- N vacancy in the near-interface region of SiO₂ on polar-face GaN, 1.3 Å into the GaN from interface 1 (Ga-face (0001) GaN against SiO₂), site bonded to 4 Ga: HISS (remark: one site in one model; shallow levels aren't counted; the defect moves or rebonds away from this site; includes a wider rearrangement of the stack) stable charge state at the VBM of GaN 3 e, equilibrium charge state with EF at the conduction band edge of GaN -1 e
- interstitial H near the Al₂O₃/GaN(0001) interface, a-Al₂O₃/GaN(0001) (Ga face) interface 1, 0.6 Å into the a-Al₂O₃, 1 O bonded at q = +1, 1 Al bonded at q = -1: HISS (remark: one site in one model; shallow levels aren't counted; its depth differs with its charge) stable charge state at the VBM of GaN 1 e, equilibrium charge state with EF at the conduction band edge of GaN -1 e
- N vacancy in the near-interface region of Si₃N₄ on polar-face GaN, 1.4 Å into the GaN from interface 1 (Ga-face (0001) GaN against Si₃N₄), site bonded to 4 Ga: HISS (remark: one site in one model; shallow levels aren't counted) stable charge state at the VBM of GaN 3 e, equilibrium charge state with EF at the conduction band edge of GaN -1 e
- •Ga≡N3 defect near the Al₂SiO₅/GaN(0001) interface, 0.8 Å deep in GaN, interface 1, Ga-face (0001) GaN/Al₂SiO₅: HISS (remark: one site in one model; shallow levels aren't counted) stable charge state at the VBM of GaN 1 e, equilibrium charge state with EF at the conduction band edge of GaN 0.00 e
- N vacancy near the pseudomorphic Al₀.₂₅Ga₀.₇₅N/GaN(0001) interface, 3.5-Å depth in Al₀.₂₅Ga₀.₇₅N relative to interface 1, where Al₀.₂₅Ga₀.₇₅N meets the (0001) Ga-face of GaN, 1 bonds to Al and 3 to Ga: HISS (remark: one site in one model; shallow levels aren't counted) stable charge state at the VBM of GaN 3 e, equilibrium charge state with EF at the conduction band edge of GaN -1 e